Crystal, Space group, Case, Theory, Result
W₂IrNi, No. 25, uniaxially strained by +1.5% along [100], PET-OMat-S (machine-learned potential), strain-induced change in total energy 3.901 meV atom⁻¹; uniaxial stress (tension positive) 5.619 GPa
BiSBr, P21/m, +1.6% biaxial strain in the (100) plane, rVV10, strain-induced change in total energy 1.799 meV atom⁻¹; direction-averaged in-plane stress σip (positive for tension) 0.573 GPa